First-principles data

Hg₆Mg₂SeSTe₆ (R3m) was studied in MACE-MPA-0 (machine-learned potential), where its formation energy from the elements equals -0.4 eV/atom.
Within rev-vdW-DF2, InAlSc₂Y₄N₈ (P1) (remark: doubtful: it includes the strain energy of another functional's geometry) is found to have a formation energy from the elements of -1.6 eV/atom.
Within PBEsol, the mercury magnesium zinc selenide Hg₂Mg₃ZnSe₆ (P1) is found to have a formation energy from the elements of -0.8 eV/atom.
SnSi₂CGe₂ (P3m1) was studied in r2SCAN, where its formation energy from the elements equals 0.2 eV/atom.